Simulation summary

MgRuNiGa (F-43m) by PBEsol -> elastic constant C44 99.10 GPa, Poisson's ratio (Hill average) 0.288, longitudinal speed of sound in a polycrystal 5.759 km/s, transverse speed of sound in a polycrystal 3.141 km/s, elastic Debye temperature 442.0 K
SrTiNiAs2 (I-4m2) by MACE-MPA-0 (machine-learned potential) -> elastic constant C44 20.49 GPa, Poisson's ratio (Hill average) 0.314, longitudinal speed of sound in a polycrystal 4.386 km/s, transverse speed of sound in a polycrystal 2.282 km/s, elastic Debye temperature 277.5 K
trigonal AsAuLa (#156) by PET-OMAD-S (machine-learned potential) -> elastic constant C44 41.73 GPa, Poisson's ratio (Hill average) 0.337, longitudinal speed of sound in a polycrystal 3.604 km/s, transverse speed of sound in a polycrystal 1.786 km/s, elastic Debye temperature 208.9 K
tetragonal GeMg2P4Pb (#82) by r²SCAN -> elastic constant C44 41.65 GPa, Poisson's ratio (Hill average) 0.294, longitudinal speed of sound in a polycrystal 5.128 km/s, transverse speed of sound in a polycrystal 2.768 km/s, elastic Debye temperature 318.3 K
rhombohedral Hf3LaO14Y3Zr (#166) by SevenNet-0 (machine-learned potential) -> elastic constant C44 86.96 GPa, highest zone-centre vibration of the computed cell 767.0 cm⁻¹, energy of mixing from LaY3Hf4O14 and LaY3Zr4O14 in the R-3m structure 0.088 meV/atom, Poisson's ratio (Hill average) 0.282, longitudinal speed of sound in a polycrystal 6.298 km/s, transverse speed of sound in a polycrystal 3.467 km/s
tetragonal Ge2MnRhSr (#119) by SevenNet-l3i5 (machine-learned potential) -> elastic constant C44 38.96 GPa, Poisson's ratio (Hill average) 0.276, longitudinal speed of sound in a polycrystal 3.742 km/s, transverse speed of sound in a polycrystal 2.082 km/s, elastic Debye temperature 255.6 K
hexagonal Se2SnZn (#186) by SevenNet-l3i5+D3(BJ) (machine-learned potential) -> elastic constant C44 4.21 GPa, Poisson's ratio (Hill average) 0.410
Mg4ScRh5 (P4/mmm) by SevenNet-0 (machine-learned potential) -> elastic constant C44 60.64 GPa, Poisson's ratio (Hill average) 0.329, longitudinal speed of sound in a polycrystal 5.159 km/s, transverse speed of sound in a polycrystal 2.603 km/s, elastic Debye temperature 347.2 K
SrCaGe (F-43m) by PBEsol -> elastic constant C44 14.37 GPa, Poisson's ratio (Hill average) 0.255, longitudinal speed of sound in a polycrystal 4.214 km/s, transverse speed of sound in a polycrystal 2.416 km/s, elastic Debye temperature 248.5 K
cubic AgCuInY (#216) by PBEsol -> elastic constant C44 43.14 GPa, Poisson's ratio (Hill average) 0.345, longitudinal speed of sound in a polycrystal 4.078 km/s, transverse speed of sound in a polycrystal 1.981 km/s, elastic Debye temperature 248.4 K
tetragonal GaMn3Pt12 (#123) by MACE-MPA-0 (machine-learned potential) -> elastic constant C44 102.0 GPa, Poisson's ratio (Hill average) 0.341
cubic Rh3Sn (#221) by PBEsol -> elastic constant C44 125.2 GPa, Poisson's ratio (Hill average) 0.361, longitudinal speed of sound in a polycrystal 5.230 km/s, transverse speed of sound in a polycrystal 2.440 km/s, elastic Debye temperature 332.5 K
Fe8Zn (I4/mmm) by PET-OMat-S (machine-learned potential) -> elastic constant C44 89.95 GPa, Poisson's ratio (Hill average) 0.281, longitudinal speed of sound in a polycrystal 4.952 km/s, transverse speed of sound in a polycrystal 2.734 km/s, elastic Debye temperature 399.6 K
trigonal HInSnSr (#156) by PET-OMAD-S+D3(BJ) (machine-learned potential) -> elastic constant C44 28.43 GPa, Poisson's ratio (Hill average) 0.271, longitudinal speed of sound in a polycrystal 3.445 km/s, transverse speed of sound in a polycrystal 1.931 km/s, elastic Debye temperature 226.9 K
tetragonal AgAu2BaGa (#119) by PET-OMAD-S (machine-learned potential) -> elastic constant C44 15.78 GPa, Poisson's ratio (Hill average) 0.414, longitudinal speed of sound in a polycrystal 2.866 km/s, transverse speed of sound in a polycrystal 1.100 km/s, elastic Debye temperature 130.5 K
rhombohedral BiCsSTe (#160) by MACE-MPA-0 (machine-learned potential) -> elastic constant C44 14.91 GPa, Poisson's ratio (Hill average) 0.287, longitudinal speed of sound in a polycrystal 2.893 km/s, transverse speed of sound in a polycrystal 1.580 km/s, elastic Debye temperature 158.0 K
tetragonal In4PdZn (#123) by PET-OMat-S (machine-learned potential) -> elastic constant C44 21.34 GPa, Poisson's ratio (Hill average) 0.318, longitudinal speed of sound in a polycrystal 3.113 km/s, transverse speed of sound in a polycrystal 1.608 km/s, elastic Debye temperature 187.0 K
hexagonal AsGaHf4N2 (#187) by PET-OMAD-S (machine-learned potential) -> elastic constant C44 124.5 GPa, Poisson's ratio (Hill average) 0.260, longitudinal speed of sound in a polycrystal 4.809 km/s, transverse speed of sound in a polycrystal 2.740 km/s, elastic Debye temperature 366.8 K
Fe3Co2PtNi6 (P3m1) by MACE-MPA-0 (machine-learned potential) -> elastic constant C44 67.81 GPa, Poisson's ratio (Hill average) 0.311
tetragonal Cu8Ir (#139) by PET-OMAD-S (machine-learned potential) -> elastic constant C44 85.48 GPa, Poisson's ratio (Hill average) 0.358, longitudinal speed of sound in a polycrystal 4.660 km/s, transverse speed of sound in a polycrystal 2.193 km/s, elastic Debye temperature 323.8 K
tetragonal Ta5Ti2 (#139) by EAM (force field) -> elastic constant C44 81.42 GPa, Poisson's ratio (Hill average) 0.336, longitudinal speed of sound in a polycrystal 4.224 km/s, transverse speed of sound in a polycrystal 2.099 km/s, elastic Debye temperature 267.7 K
tetragonal Au3TiZn2 (#123) by PET-OMat-S (machine-learned potential) -> elastic constant C44 52.99 GPa, Poisson's ratio (Hill average) 0.385, longitudinal speed of sound in a polycrystal 3.466 km/s, transverse speed of sound in a polycrystal 1.500 km/s, elastic Debye temperature 197.9 K
tetragonal BaLi2SiTe4 (#121) by PET-MAD-S 1.6 (machine-learned potential) -> elastic constant C44 14.94 GPa, Poisson's ratio (Hill average) 0.272, longitudinal speed of sound in a polycrystal 3.266 km/s, transverse speed of sound in a polycrystal 1.828 km/s, elastic Debye temperature 191.7 K
trigonal Co2FeMnNi8 (#162) by MEAM (force field) -> elastic constant C44 73.24 GPa, highest zone-centre vibration of the computed cell 291.3 cm⁻¹, Poisson's ratio (Hill average) 0.307, longitudinal speed of sound in a polycrystal 5.894 km/s, transverse speed of sound in a polycrystal 3.113 km/s, elastic Debye temperature 463.6 K
InGa4P2As3 (I-4m2) by PET-OMat-S (machine-learned potential) -> elastic constant C44 47.23 GPa, Poisson's ratio (Hill average) 0.252, Vickers hardness (empirical estimate) 5.591 GPa, longitudinal speed of sound in a polycrystal 4.838 km/s, transverse speed of sound in a polycrystal 2.787 km/s, elastic Debye temperature 320.8 K
trigonal Ag3Al3Cu2 (#156) by EAM (force field) -> elastic constant C44 25.12 GPa, Poisson's ratio (Hill average) 0.365, longitudinal speed of sound in a polycrystal 4.554 km/s, transverse speed of sound in a polycrystal 2.098 km/s, elastic Debye temperature 280.6 K
rhombohedral CN3Nb2Zr2 (#160) by SevenNet-0 (machine-learned potential) -> elastic constant C44 121.2 GPa, Poisson's ratio (Hill average) 0.351, longitudinal speed of sound in a polycrystal 7.250 km/s, transverse speed of sound in a polycrystal 3.474 km/s, elastic Debye temperature 511.4 K
tetragonal Ag2BiO4 (#88) by SevenNet-0 (machine-learned potential) -> elastic constant C44 32.91 GPa, highest zone-centre vibration of the computed cell 500.5 cm⁻¹, Poisson's ratio (Hill average) 0.335, longitudinal speed of sound in a polycrystal 4.156 km/s, transverse speed of sound in a polycrystal 2.070 km/s, elastic Debye temperature 289.8 K
tetragonal AlNb2Ta (#123) by PET-MAD-S 1.6 (machine-learned potential) -> elastic constant C44 69.61 GPa, Poisson's ratio (Hill average) 0.337, longitudinal speed of sound in a polycrystal 4.881 km/s, transverse speed of sound in a polycrystal 2.419 km/s, elastic Debye temperature 311.2 K
hexagonal HfN2Zr (#187) by PET-MAD-S 1.6 (machine-learned potential) -> elastic constant C44 148.8 GPa, Poisson's ratio (Hill average) 0.193
tetragonal Se3Sr4Te (#139) by PET-OMAD-S (machine-learned potential) -> elastic constant C44 18.06 GPa, highest zone-centre vibration of the computed cell 168.2 cm⁻¹, Poisson's ratio (Hill average) 0.259, longitudinal speed of sound in a polycrystal 4.084 km/s, transverse speed of sound in a polycrystal 2.329 km/s, elastic Debye temperature 244.3 K
hexagonal AlPt5 (#189) by MEAM (force field) -> elastic constant C44 72.14 GPa, Poisson's ratio (Hill average) 0.368, longitudinal speed of sound in a polycrystal 4.518 km/s, transverse speed of sound in a polycrystal 2.062 km/s, elastic Debye temperature 282.5 K